Mg2IrGa3 (space group R-3m) was studied in DFT-r2SCAN, where its imaginary part of the interband dielectric function at 0.5 eV equals 44, its imaginary part of the interband dielectric function at 0.75 eV equals 25, its imaginary part of the interband dielectric function at 1 eV equals 26, its imaginary part of the interband dielectric function at 1.25 eV equals 31, its imaginary part of the interband dielectric function at 1.5 eV equals 28 and its imaginary part of the interband dielectric function at 2 eV equals 24. tetragonal Co3Fe (space group P4/mmm) was studied in DFT-r2SCAN, where its imaginary part of the interband dielectric function at 0.5 eV equals 45, its imaginary part of the interband dielectric function at 0.75 eV equals 38, its imaginary part of the interband dielectric function at 1 eV equals 29, its imaginary part of the interband dielectric function at 1.25 eV equals 24, its imaginary part of the interband dielectric function at 1.5 eV equals 22 and its imaginary part of the interband dielectric function at 2 eV equals 22. Within DFT-r2SCAN, MnFe3Al4 (space group P4/mmm) is found to have an imaginary part of the interband dielectric function at 3 eV of 15 and an imaginary part of the interband dielectric function at 5 eV of 12. Within DFT-r2SCAN, monoclinic Al8Ir2Zn (space group C2/m) is found to have an imaginary part of the interband dielectric function at 3 eV of 23 and an imaginary part of the interband dielectric function at 5 eV of 9.6. orthorhombic Au8InMg2 (space group Immm) was studied in DFT-r2SCAN, where its imaginary part of the interband dielectric function at 3 eV equals 6.0 and its imaginary part of the interband dielectric function at 5 eV equals 4.1. tetragonal CuIn2Se4 (space group I-4) was studied in r2SCAN+rVV10, where its imaginary part of the interband dielectric function at 3 eV equals 5.2 and its imaginary part of the interband dielectric function at 5 eV equals 8.9. monoclinic Sb2TiZr (space group P21) was studied in DFT-r2SCAN, where its imaginary part of the interband dielectric function at 0.5 eV equals 27, its imaginary part of the interband dielectric function at 0.75 eV equals 21, its imaginary part of the interband dielectric function at 1 eV equals 22, its imaginary part of the interband dielectric function at 1.25 eV equals 22, its imaginary part of the interband dielectric function at 1.5 eV equals 21 and its imaginary part of the interband dielectric function at 2 eV equals 18. Within DFT-r2SCAN, monoclinic Ag5Li6Zn (space group C2/m) is found to have an imaginary part of the interband dielectric function at 3 eV of 2.5 and an imaginary part of the interband dielectric function at 5 eV of 2.2. Within DFT-r2SCAN, tetragonal Ir2Si2Zr (space group I4/mmm) is found to have an imaginary part of the interband dielectric function at 3 eV of 12 and an imaginary part of the interband dielectric function at 5 eV of 9.7. Within DFT-r2SCAN, orthorhombic As2BiSc4 (space group Cmcm) is found to have an imaginary part of the interband dielectric function at 3 eV of 13 and an imaginary part of the interband dielectric function at 5 eV of 8.1. tetragonal B2LaRu2 (space group I4/mmm) was studied in DFT-r2SCAN, where its imaginary part of the interband dielectric function at 3 eV equals 11 and its imaginary part of the interband dielectric function at 5 eV equals 8.6. YAg3In2 (space group C2/m) was studied in DFT-r2SCAN, where its imaginary part of the interband dielectric function at 3 eV equals 11 and its imaginary part of the interband dielectric function at 5 eV equals 5.6. tetragonal AuIr4Ta5 (space group P4/mmm) was studied in DFT-r2SCAN, where its imaginary part of the interband dielectric function at 3 eV equals 20 and its imaginary part of the interband dielectric function at 5 eV equals 13. tetragonal AgBi2In (space group P4/mmm) was studied in r2SCAN+rVV10, where its imaginary part of the interband dielectric function at 3 eV equals 15 and its imaginary part of the interband dielectric function at 5 eV equals 3.5. Within DFT-r2SCAN, hexagonal Al3PdSc3Sn2 (space group P-62m) is found to have an imaginary part of the interband dielectric function at 3 eV of 18 and an imaginary part of the interband dielectric function at 5 eV of 9.7. orthorhombic O3RhSr (space group Cmcm) was studied in DFT-r2SCAN, where its imaginary part of the interband dielectric function at 3 eV equals 6.0 and its imaginary part of the interband dielectric function at 5 eV equals 7.8. orthorhombic PtYZr (space group Pnma) was studied in DFT-r2SCAN, where its imaginary part of the interband dielectric function at 0.5 eV equals 54, its imaginary part of the interband dielectric function at 0.75 eV equals 30, its imaginary part of the interband dielectric function at 1 eV equals 24, its imaginary part of the interband dielectric function at 1.25 eV equals 22, its imaginary part of the interband dielectric function at 1.5 eV equals 20 and its imaginary part of the interband dielectric function at 2 eV equals 18. Y5RhIn2 (space group Pbam) was studied in DFT-r2SCAN, where its imaginary part of the interband dielectric function at 0.5 eV equals 68, its imaginary part of the interband dielectric function at 0.75 eV equals 38, its imaginary part of the interband dielectric function at 1 eV equals 33, its imaginary part of the interband dielectric function at 1.25 eV equals 28, its imaginary part of the interband dielectric function at 1.5 eV equals 21 and its imaginary part of the interband dielectric function at 2 eV equals 16. BaCu4As3 (space group P4/mmm) was studied in DFT-r2SCAN, where its imaginary part of the interband dielectric function at 3 eV equals 5.3 and its imaginary part of the interband dielectric function at 5 eV equals 8.6. orthorhombic GeNi2P (space group Pnma) was studied in DFT-r2SCAN, where its imaginary part of the interband dielectric function at 3 eV equals 13 and its imaginary part of the interband dielectric function at 5 eV equals 11. Within DFT-r2SCAN, orthorhombic Cu4Ni2P6Sr3 (space group Immm) is found to have an imaginary part of the interband dielectric function at 0.5 eV of 63, an imaginary part of the interband dielectric function at 0.75 eV of 40, an imaginary part of the interband dielectric function at 1 eV of 22, an imaginary part of the interband dielectric function at 1.25 eV of 16, an imaginary part of the interband dielectric function at 1.5 eV of 11 and an imaginary part of the interband dielectric function at 2 eV of 7.0. Within DFT-r2SCAN, cubic NbNi2Sn (space group Fm-3m) is found to have an imaginary part of the interband dielectric function at 0.5 eV of 16, an imaginary part of the interband dielectric function at 0.75 eV of 23, an imaginary part of the interband dielectric function at 1 eV of 26, an imaginary part of the interband dielectric function at 1.25 eV of 16, an imaginary part of the interband dielectric function at 1.5 eV of 12 and an imaginary part of the interband dielectric function at 2 eV of 15. Within DFT-r2SCAN, Ba2MgAl3Sn4 (space group P-4m2) is found to have an imaginary part of the interband dielectric function at 0.5 eV of 22, an imaginary part of the interband dielectric function at 0.75 eV of 22, an imaginary part of the interband dielectric function at 1 eV of 15, an imaginary part of the interband dielectric function at 1.25 eV of 14, an imaginary part of the interband dielectric function at 1.5 eV of 15 and an imaginary part of the interband dielectric function at 2 eV of 24. Within DFT-r2SCAN, Y4PtTeS2 (space group P2/m) is found to have an imaginary part of the interband dielectric function at 3 eV of 6.1 and an imaginary part of the interband dielectric function at 5 eV of 7.3. tetragonal La2MgPd (space group P4/mmm) was studied in DFT-r2SCAN, where its imaginary part of the interband dielectric function at 3 eV equals 8.7 and its imaginary part of the interband dielectric function at 5 eV equals 7.1. hexagonal Al2PZr6 (space group P-62m) was studied in DFT-r2SCAN, where its imaginary part of the interband dielectric function at 3 eV equals 12 and its imaginary part of the interband dielectric function at 5 eV equals 8.7. Within DFT-r2SCAN, monoclinic Ag3Au2Sr2 (space group C2/m) is found to have an imaginary part of the interband dielectric function at 0.5 eV of 41, an imaginary part of the interband dielectric function at 0.75 eV of 36, an imaginary part of the interband dielectric function at 1 eV of 26, an imaginary part of the interband dielectric function at 1.25 eV of 22, an imaginary part of the interband dielectric function at 1.5 eV of 19 and an imaginary part of the interband dielectric function at 2 eV of 12. monoclinic NbSe4Zr (space group C2/m) was studied in r2SCAN+rVV10, where its imaginary part of the interband dielectric function at 0.5 eV equals 3.0, its imaginary part of the interband dielectric function at 0.75 eV equals 7.4, its imaginary part of the interband dielectric function at 1 eV equals 9.2, its imaginary part of the interband dielectric function at 1.25 eV equals 11, its imaginary part of the interband dielectric function at 1.5 eV equals 12 and its imaginary part of the interband dielectric function at 2 eV equals 7.9. hexagonal In5IrLa3 (space group P-62m) was studied in DFT-r2SCAN, where its imaginary part of the interband dielectric function at 3 eV equals 14 and its imaginary part of the interband dielectric function at 5 eV equals 7.9. Within DFT-r2SCAN, hexagonal NdNiP (space group P63/mmc) is found to have an imaginary part of the interband dielectric function at 3 eV of 7.2 and an imaginary part of the interband dielectric function at 5 eV of 8.5. orthorhombic MgSi3Y (space group Cmcm) was studied in DFT-r2SCAN, where its imaginary part of the interband dielectric function at 0.5 eV equals 101, its imaginary part of the interband dielectric function at 0.75 eV equals 49, its imaginary part of the interband dielectric function at 1 eV equals 39, its imaginary part of the interband dielectric function at 1.25 eV equals 34, its imaginary part of the interband dielectric function at 1.5 eV equals 29 and its imaginary part of the interband dielectric function at 2 eV equals 19. tetragonal MoPtRh (space group I4mm) was studied in DFT-r2SCAN, where its imaginary part of the interband dielectric function at 0.5 eV equals 69, its imaginary part of the interband dielectric function at 0.75 eV equals 82, its imaginary part of the interband dielectric function at 1 eV equals 73, its imaginary part of the interband dielectric function at 1.25 eV equals 58, its imaginary part of the interband dielectric function at 1.5 eV equals 56 and its imaginary part of the interband dielectric function at 2 eV equals 35.